- AlN(0001), with NH2 on three in four of the top Al atoms and NH3 on the rest, carrying the product of N-H* + MoO2Cl2 → N-MoO2Cl* + HCl, H2 adsorbed, 1.00 nm² cell, gas at 10 Pa: transition-state theory on HSE06-D3(BJ)//r2SCAN+rVV10 (remark: not checked against measurements; the polar slab has an unscreened field; the precursor's own reaction is doubtful; the reference surface relaxed to a lower form) log10(θ) at adsorption-desorption equilibrium for the intact molecule, 250 °C, reactions ignored -7.2
- amorphous HfO2 with 6.7 OH per nm², MoCl5 adsorbed on a full inhibitor layer of butylphosphonic acid (bound by BuPO3H2 + OH* → PC4H10O3* + H2O; 3.3 per nm²), 1.19 nm² cell, gas at 10 Pa: transition-state theory on optB88-vdW//r2SCAN+rVV10 (remark: not checked against measurements; one patch of a glass that a learned potential made; the adsorbed precursor has a lower state, perhaps behind a barrier; with estimated vibrations) log10(θ) at adsorption-desorption equilibrium for the intact molecule, 400 °C, reactions ignored -7.9
- SiOCH, modeled as methylated amorphous SiO2 with 2.8 Si-CH3 and 1.4 OH per nm², tetrakis(dimethylamido)hafnium adsorbed on a full inhibitor layer of butylphosphonic acid (bound by BuPO3H2 + OH* → PC4H10O3* + H2O; 0.7 per nm²), cell footprint 1.45 nm², gas pressure set to 10 Pa: transition-state theory on HSE06-D3(BJ)//r2SCAN+rVV10 (remark: not checked against measurements; one patch of a glass that a learned potential made; the slab may have a lower form; with estimated vibrations) log10(θ) at adsorption-desorption equilibrium for the intact molecule, 250 °C, reactions ignored -7.6
- amorphous Al2O3 surface bearing 7.2 OH groups per nm², MoCl5 adsorbed on a full inhibitor layer of hexafluoroacetylacetone (enol) (bound by Hhfac + OH* → C5HO2F6* + H2O; 2.7 per nm²), cell footprint 1.11 nm², gas pressure set to 10 Pa: transition-state theory on HSE06-D3(BJ)//r2SCAN+rVV10 (remark: not checked against measurements; one patch of a glass that a learned potential made; the slab has a lower form; with estimated vibrations) log10(θ) at adsorption-desorption equilibrium for the intact molecule, 400 °C, reactions ignored -10.1